compound & space group & case & method & remark & surface formation energy [J m⁻²] \\
\hline
Co4 Zn1 (110) surface & I4/m & film thickness 11.8 Å & MACE-MPA-0 (machine-learned potential) & - & 2.34 \\
InAsF6 & R-3 & (11-20) surface, 11.4 Å film & MACE-MPA-0 (machine-learned potential) & doubtful & 0.11 \\